Q: What does r²SCAN give for the Si_Ti substitutional defect at the (113) twin boundary in C54-type TiSi$_2$ (one antisite atom per 0.72 nm², with a the shortest axis and c the longest) (remark: not checked against measurements; the fracture surfaces are metastable)?
A: The change in interfacial cohesion per antisite atom from the Rice-Wang thermodynamic model (negative = embrittling), antisite atom relaxed to its most stable site on either fracture surface is -1.73 eV, the ΔW$_{sep}$ per area (antisite at its most stable site on either fracture surface) is -0.39 J/m2 and the E$_{seg}$,FS (antisite, bulk TiSi$_2$ substitutional site to most stable site on either fracture surface, negative if bound) is -4.08 eV.

Task: estimate the GGA-PBEsol result for Al substituting for Sc at the coincidence interface of Al3Sc(111) with N-terminated TiN(111) (one antisite atom per 0.87 nm², matched at 1:4 surface cells, rotated by 0°, TiN strained by -3.4% and -3.4%) (remark: the same calculation in r2SCAN missed its lab check; an idealized interface, with no sites tried inside the TiN; the conductor would break within itself first).
Answer: change in work of separation per antisite atom from the Rice–Wang model, antisite on the TiN fracture surface, negative for embrittlement -1.64 eV

Q: What does GGA-PBEsol give for Al substituting for Ni at the coincidence interface of NiAl(110) with Ru(0001) (one antisite atom per 0.93 nm², matched at 8:15 surface cells, rotated by 30°, Ru strained by -0.2% and -2.2%) (remark: the same calculation in r2SCAN missed its lab check; an idealized interface, with no sites tried inside the Ru; the conductor would break within itself first)?
A: The Rice–Wang work-of-separation change per antisite atom with the antisite on the Ru fracture surface, negative if embrittling is 0.37 eV.

Q: What does RPBE give for W substituting for Si at the coincidence interface of tetragonal WSi2(110) with Si-terminated 3C-SiC(111) (one antisite atom per 0.71 nm², matched at 4:9 surface cells, rotated by 0.2°, SiC strained by -1.7% and -2.5%) (remark: the same calculation in r2SCAN missed its lab check; an idealized interface, with no sites tried inside the SiC; includes a transfer of charge that parted faces wouldn't have)?
A: The change in work of separation per antisite atom from the Rice–Wang model, antisite on the SiC fracture surface, negative for embrittlement is 2.59 eV.

Task: estimate the RPBE result for substitutional Ru at the Al site of the Σ5 (210)[001] symmetric tilt grain boundary in CsCl-type RuAl (one antisite atom per 1.19 nm²) (remark: not checked against measurements).
Answer: change in interfacial cohesion per antisite atom from the Rice-Wang thermodynamic model (negative = embrittling), antisite atom relaxed to its most stable site on either fracture surface 0.65 eV

Q: What does GGA-PBEsol give for Ru on the Al site at the coincidence interface between RuAl(110) and Ta-terminated TaN(0001) in the WC structure (one antisite atom per 1.51 nm², matched at 6:10 surface cells, rotated by 24.7°, TaN strained by 1.6% and -0.5%) (remark: the same calculation in r2SCAN missed its lab check; an idealized interface, with no sites tried inside the TaN; the conductor would break within itself first)?
A: The change in work of separation per antisite atom from the Rice–Wang model, antisite on the TaN fracture surface, negative for embrittlement is 2.08 eV.

Task: estimate the RPBE result for substitutional Rh at the Al site of the Σ5 (310)[001] symmetric tilt grain boundary in CsCl-type RhAl (one antisite atom per 0.84 nm²) (remark: not checked against measurements).
Answer: change in interfacial cohesion per antisite atom from the Rice-Wang thermodynamic model (negative = embrittling), antisite atom relaxed to its most stable site on either fracture surface -0.16 eV

Task: estimate the GGA-PBEsol result for Al on the Sc site at the coincidence interface between Al$_3$Sc(111) and O-terminated α-quartz SiO$_2$(0001) (one antisite atom per 0.87 nm², matched at 3:4 surface cells, rotated by 30°, SiO2 strained by 1.7% and 1.7%) (remark: the same calculation in r2SCAN missed its lab check; an idealized interface, with no sites tried inside the SiO2; the partner has distorted; a lower structure may exist; the conductor would break within itself first; the fracture surfaces are metastable; the bare oxygen-rich face may have a lower form).
Answer: change in work of separation per antisite atom from the Rice–Wang model, antisite on the Al$_3$Sc fracture surface, negative for embrittlement -0.64 eV